DFT results

HfSiC$_2$ (P3m1), P$_\text{C}$ defect (site 3 of 6), 16.7% P / HSE06 / theoretical gap between the highest occupied and lowest unoccupied levels 0.000 eV
In$_2$GaAlO$_6$ (R3) / PBE / effective mass of electrons 0.21 m_e
Cd$_2$SbPO$_6$, nanosheet / PBEsol (remark: doubtful: the cell and its end members may not have kept one structure) / mixing enthalpy ΔH$_{mix}$ with respect to CdPO$_3$ and CdSbO$_3$ in the same 2D structure 20.90 meV atom⁻¹
Si2CO6 (C2) / PBE / lattice parameter a 7.672 Å / b-axis lattice constant 4.881 Å / c-axis length 5.142 Å
PtCoSi$_4$ (P4/mmm) / PBE / theoretical E$_g$ 0.00 eV
SnTaS$_4$ (P2/m) / PBE+D3(BJ) / formation energy from the elements -0.81 eV atom⁻¹
SnPbO$_2$ (P4/nmm), nanosheet, 5 layers / PBE+D3(BJ) / cleavage energy 0.48 J/m^2
Ta$_2$LiNaO$_6$ (R3), Pb$_\text{Na}$ defect, 1 in 4 / PET-OMAD-S (machine-learned potential) / ΔE$_{sub}$ 2.70 eV